Simulation summary

When a P_{S}× center in monoclinic Cs2Al2P2S (C2/m) (35-atom simulation cell) is calculated with DFT-r2SCAN, the total spin magnetic moment of the cell is 1 μ_B and the maximum atom-resolved spin moment is 0.444 μ_B.
When a Va_{Ge}× center in monoclinic Ti4Si3Ge (P2/m) (32-atom supercell, referenced to the pure elements) is calculated with DFT (LDA) (remark: doubtful: it includes the strain energy of another functional's geometry), the defect formation energy is 2.46 eV.
When a S_{i}× center in monoclinic Cd5ZnS2Se4 (Cm) (36-atom supercell, referenced to the pure elements) is calculated with DFT-r2SCAN, the defect formation energy is 1.07 eV.
When monoclinic Mn7FeB8 (Cm) is calculated with PET-OMat-S (machine-learned potential), the mean atomic volume is 8.3 A^3/atom.
When a Mo_{Al} center (next to 8 Al and 4 Ti) in r-TiAl2 (on 1 of 16 sublattice sites) is calculated with MACE-MPA-0 (machine-learned potential), the substitution energy E_sub is 0.48 eV.
We ran MS-PBEl on a (11-20) film of AlB2 (about 8 Å thick, with Sc for the outermost Al) and found that its WF is 3.68 eV.
When a (101) slab of bct tin (I4/mmm) (10.3 Å thick layer) is calculated with DFT-PBEsol, the γ_surf is 0.47 J/m². Experimentally, Sn (I41/amd) has a mean surface energy of 0.685 J/m² (solid-vapour, at the melting point).
When a (11-20) slab of NiAs-type titanium monoselenide (5.0 Å thick layer) is calculated with DFT-PBEsol, the DOS near EF (about ±0.2 eV) is 0.963 states/eV per atom.
When a Mg_{Ag} center in rhombohedral Na2AgSbCl6 (R3) (on 1 of 4 sublattice sites) is calculated with DFT-r2SCAN, the substitution energy E_sub is -1.73 eV.
We ran AM05 on Pb substituting for Sr in SrWO4 (C2/c) (1 in 4) (remark: doubtful: it includes the strain energy of another functional's geometry) and found that its substitution energy E_sub is 4.48 eV.
We ran PBEsol+DMFT on Mo substituting for Ta in K2TaRuO6 (Fm-3m) (1 in 4) (remark: not the ground state) and found that its maximum dynamically screened moment of a d shell in the paramagnetic state is 2.140 μ_B and its largest instantaneous d-shell magnetic moment is 2.508 μ_B.
We ran LDA (VWN) on the (001) surface of V2Pt (Fmmm) (5.9 Å film) and found that its DOS near EF (about ±0.2 eV) is 1.494 states/eV per atom.